Simulation summary

| crystal | symmetry | observed | functional | T<sub>c</sub> (isotropic Migdal–Eliashberg) [K] |
|---|---|---|---|---|
| Sc2Ti2N3 | C2/m | - | isotropic Eliashberg theory in PBEsol | 0.0 |
| molybdenum hemicarbide | #60 | superconducting temperature 4 K (orthorhombic) | isotropic Eliashberg theory in r2SCAN | 6.3 |